Calculated properties

MnSiS4 (space group C2/m)
functional: r2SCAN+rVV10 shifted to the HSE06 gap
refractive index at long wavelengths: 3.15
electronic permittivity: 9.92
refractive index at 589 nm: 4.11
birefringence at long wavelengths: 0.630
birefringence at 589 nm: 1.370
onset of direct absorption at 1 per μm: 1.48 eV

SrPb4Se5 (space group Immm)
functional: r2SCAN shifted to the HSE06 gap + spin-orbit coupling
refractive index at long wavelengths: 3.93
electronic permittivity: 15.5
refractive index at 589 nm: 4.63
birefringence at long wavelengths: 0.369
birefringence at 589 nm: 0.515
onset of direct absorption at 1 per μm: 0.80 eV

Ca2SnS3 (space group Immm)
functional: r2SCAN shifted to the HSE06 gap
refractive index at long wavelengths: 2.79
electronic permittivity: 7.79
refractive index at 589 nm: 4.11
birefringence at long wavelengths: 0.605
birefringence at 589 nm: 3.082
onset of direct absorption at 1 per μm: 1.98 eV

TlRhVCl6 (space group P312)
functional: r2SCAN+U+rVV10 shifted to the HSE06 gap
refractive index at long wavelengths: 2.09
electronic permittivity: 4.39
refractive index at 589 nm: 1.97
birefringence at long wavelengths: 0.047
birefringence at 589 nm: 0.265
onset of direct absorption at 1 per μm: 1.85 eV